Simulation summary

Within r2SCAN on PBEsol geometries, random substitution of molybdenum by copper in Mo (molybdenum) (Im-3m) (12.0 per 100 lattice sites) is found to have a density of states at the Fermi level of 0.62 states/(eV atom).